Computed values

[DFT (PBEsol)] LaSbSc2O6 (No. 155), 8 GPa: directional harmonic mean hole mass ⟨1/mh*⟩⁻¹ = 1.188 m₀
[PBE+D3(BJ)] indium monosulfide (No. 194): directional harmonic mean hole mass ⟨1/mh*⟩⁻¹ = 0.261 m₀, Voigt–Reuss–Hill shear modulus = 16.72 GPa, E_Hill = 42.59 GPa, elastic stiffness constant C11 = 75.15 GPa, elastic stiffness constant C12 = 25.59 GPa
[DFT (PBE)] niobium pentoxide (No. 25), +4.5% equibiaxial strain in (001): directional harmonic mean hole mass ⟨1/mh*⟩⁻¹ = 1.993 m₀, elastic strain energy = 48.71 meV/atom, average in-plane stress (tensile positive) = 13.44 GPa
[DFT-LDA] spinel Y2CdS4 (Fd-3m): directional harmonic mean hole mass ⟨1/mh*⟩⁻¹ = 0.459 m₀
[DFT (PBEsol)] CuHV2O6 (No. 146): directional harmonic mean hole mass ⟨1/mh*⟩⁻¹ = 1.311 m₀
[DFT-LDA] CaCl2, sheet: directional harmonic mean hole mass ⟨1/mh*⟩⁻¹ = 2.989 m₀
[r2SCAN meta-GGA] CdMg5Te6 (No. 5), +1% [010] uniaxial strain: directional harmonic mean hole mass ⟨1/mh*⟩⁻¹ = 0.640 m₀
[DFT (PBEsol)] WMoTe4, two-dimensional crystal, -1.2% equibiaxial in-plane strain: directional harmonic mean hole mass ⟨1/mh*⟩⁻¹ = 0.581 m₀, elastic strain energy = 3.967 meV/atom, average in-plane stress σ2D (+ tensile, − compressive) = -1.425 N/m
[DFT (PBEsol)] KBiO2 (R-3m): directional harmonic mean hole mass ⟨1/mh*⟩⁻¹ = 2.067 m₀
[DFT-LDA] GaAlBN3 (No. 156): directional harmonic mean hole mass ⟨1/mh*⟩⁻¹ = 0.689 m₀
[revTPSS] MgGe3O4 (P4mm): directional harmonic mean hole mass ⟨1/mh*⟩⁻¹ = 1.218 m₀
[DFT (PBE)] TiWO5 (I4mm) (remark: doubtful): directional harmonic mean hole mass ⟨1/mh*⟩⁻¹ = 1.421 m₀
[DFT (PBE)] Na3VAs2Cl2 (Fmm2), at 2 GPa: directional harmonic mean hole mass ⟨1/mh*⟩⁻¹ = 0.384 m₀
[DFT (PBE)] HfZrGe2O8 (I-4) (remark: doubtful): directional harmonic mean hole mass ⟨1/mh*⟩⁻¹ = 1.471 m₀
[mBJ] ScBN2 (R3m): directional harmonic mean hole mass ⟨1/mh*⟩⁻¹ = 3.158 m₀
[AM05] Mg2SnZnO4 (No. 107) (remark: doubtful): directional harmonic mean hole mass ⟨1/mh*⟩⁻¹ = 1.499 m₀
[PBE+D3(BJ)] AlB3N4 (No. 44), 1.5 GPa (remark: doubtful): directional harmonic mean hole mass ⟨1/mh*⟩⁻¹ = 1.109 m₀
[r2SCAN meta-GGA] stannite Ag2ZnGeS4: directional harmonic mean hole mass ⟨1/mh*⟩⁻¹ = 0.399 m₀
[r2SCAN meta-GGA] 2H-WSSe, +1% equibiaxial strain in (0001): directional harmonic mean hole mass ⟨1/mh*⟩⁻¹ = 0.637 m₀
[r2SCAN meta-GGA] SnZnO2 (No. 156): directional harmonic mean hole mass ⟨1/mh*⟩⁻¹ = 0.805 m₀
[DFT (PBEsol)] K2S2O4ClF (No. 6), -1% [100] uniaxial strain (remark: doubtful): directional harmonic mean hole mass ⟨1/mh*⟩⁻¹ = 0.623 m₀
[PBE+U] La4CuAlO8 (No. 12), -2.4% equibiaxial strain in (010) (remark: doubtful): directional harmonic mean hole mass ⟨1/mh*⟩⁻¹ = 2.233 m₀
[r2SCAN meta-GGA] BaPbZr2O6 (No. 99) (remark: doubtful): directional harmonic mean hole mass ⟨1/mh*⟩⁻¹ = 1.772 m₀
[r2SCAN meta-GGA] In5ScN6 (P31m): directional harmonic mean hole mass ⟨1/mh*⟩⁻¹ = 0.423 m₀